Simulation summary

With DFT (r2SCAN), we obtain for Zn substituting for In in Fr2AgInCl6 in Fm-3m (1 in 4) a computed max. energy gap near EF of 1.673 eV and a computed ε(lowest unoccupied) − ε(highest occupied) of 0.000 eV. Calculations on the (100) face of EuFCl in P4/nmm (t_film = 6.0 Å) with DFT (PBEsol) yield an average distance from each atom to its closest neighbor of 2.548 Å, a film thickness (nucleus to nucleus) of 5.092 Å and a closest atom–atom distance of 2.298 Å. Calculations on the (101) face of Sr3Al2O6 (tristrontium aluminate) in I4/mmm (t_film = 11.0 Å) with hybrid DFT (HSE06) yield an E_vac − E_VBM of 5.35 eV. Calculations on a (110) film of PdAuIn2 (about 12 Å thick, with Cu for the outermost In) with DFT (PBEsol) yield a work function φ of 4.87 eV. Calculations on yttrium on the strontium site (Y_{Sr}) in antiferrodistortive strontium titanate (1 out of 8) with DFT (r2SCAN) yield a substitution energy of -0.39 eV. With r2SCAN+D3(BJ), we obtain for the (001) surface of SrMgGe in Pnma (4.2 Å film) an E_vac − E_VBM of 2.28 eV. Calculations on a sheet of LiCrBr4 in P2/m (1 layer) with hybrid DFT (HSE06) (remark: doubtful: it includes the strain energy of another functional's geometry) yield an enthalpy of formation of -1.32 eV per atom. With hybrid DFT (HSE06), we obtain for a neutral gold-on-palladium antisite defect (Au_{Pd}) in Pd4AuIn3 in P4/mmm (cell size N_atoms = 32) a density of states within about 0.4 eV of the Fermi energy of 0.291 states/eV per atom. Calculations on the (010) face of Sc2Te3 (scandium(III) telluride) in P21/m (t_film = 10.1 Å) with DFT (PBEsol) yield a computed bandgap energy of 0.60 eV. Calculations on Ga substituting for Al (next to 11 Al and 1 Ni) in NiAl8 in I4/mmm (1 in 24) with hybrid DFT (HSE06) yield a substitution energy of 0.14 eV. Calculations on As substituting for S (site 2 of 8) in Hf4ZrS8Te2 in P3m1 (1 in 24) with HSE06+D3(BJ) yield a density of states within about 0.4 eV of the Fermi energy of 0.140 states/eV per atom. With DFT (PBEsol), we obtain for a neutral niobium-on-mercury antisite defect (Nb_{Hg}) in Hg2NbF6 in P-31m (cell size N_atoms = 27) (remark: doubtful: the cell isn't fully relaxed) a density of states within about 0.4 eV of the Fermi energy of 0.290 states/eV per atom.